Calculated properties

formula & symmetry & theory & result \\
\hline
Cd1 Cl6 Cr1 Rb2 & I4/mmm & r²SCAN+U+rVV10 & electron density of states mass 0.62 m_e; effective density of conduction states at 300 K 1.2e+19 per cm³; distance to the next conduction band of its spin 3.10 eV; distance to the conduction bottom of the other spin 1.31 eV; hole mass 1.2 m_e; hole density of states mass 0.83 m_e \\
W2MoB & Cmcm & r2SCAN & unscreened plasma energy of free electrons 4.43 eV; least unscreened plasma energy over polarisations 3.98 eV; sunlight absorbed by an opaque piece 39 %; daylight through a 10 nm film 15 %; width of hyperbolic range 0.00 eV; mean interband ε2 from 800 to 2500 nm 47 \\
CuTa2F12 & P-1 & r²SCAN+U+rVV10 & mean Bader charge (Cu) 1.52 e; mean Bader charge (Ta) 3.28 e; mean Bader charge (F) -0.67 e \\
YSc4S5 & Immm & r2SCAN & reflectance (450 nm) 25 %; reflectance (550 nm) 65 %; reflectance (633 nm) 80 %; reflectance (650 nm) 82 % \\